Calculated properties

compound, symmetry, theory, colour CIELAB (L*), colour CIELAB (a*), colour CIELAB (b*), colour CIELAB (C*)
Ca2Au8Zn3Ga, C222, r2SCAN meta-GGA, 87, -1, 6, 6
Au3Ba2PdZn4, "P-4m2, tetragonal", r2SCAN meta-GGA, 83, -2, 1, 2
Cu4PtY5, "P4/mmm, tetragonal", r2SCAN meta-GGA, 70, 4, 12, 12
La2PtRh, "P2_1/m, monoclinic", r2SCAN meta-GGA, 79, -2, 0.00, 2
AuBiSb2, "C2/m, monoclinic", r2SCAN+rVV10, 93, 0.00, 1, 1
Au2Cu4Zn, "I4/mmm, tetragonal", r2SCAN meta-GGA, 87, -1, 11, 11
Nb3P, "I-4, tetragonal", r2SCAN meta-GGA, 81, 0.00, 2, 2
DySnGe, Cmcm, r2SCAN meta-GGA, 77, 2, 3, 4
Au6NiZn12, "R-3m, rhombohedral", r2SCAN meta-GGA, 88, -3, 1, 3
Mg3Ni4P4, "Immm, orthorhombic", r2SCAN meta-GGA, 70, 2, 5, 5
O6SbYYb2, "P2_1/c, monoclinic", r2SCAN meta-GGA, 51, -6, 18, 19
AuNbZn, "I4mm, tetragonal", r2SCAN meta-GGA, 77, 2, 1, 2